We ran r2SCAN ΔSCF on r2SCAN+rVV10 geometries on a surface Hf atom (bonded to 7 O, and to Cl of the adsorbate; 3.3 Å below the adsorbate-free surface's top heavy atom) beside intact adsorbed SiMeCl3 on HfO₂ (amorphous, 6.7 surface OH per nm²) (coverage = 0.84/nm2) (remark: its lab check passed, but had no case like this; one small patch, and a learned potential made the glass; its calibration, in a metal, may not carry over; at best metastable, as a reacted form is lower; a bond of the surface opens; less sure for a transition metal in a compound) and found that its BE(Hf 4f7/2) relative to E_vac of the surface prior to adsorption (single-line experimental calibration) is 20.96 eV.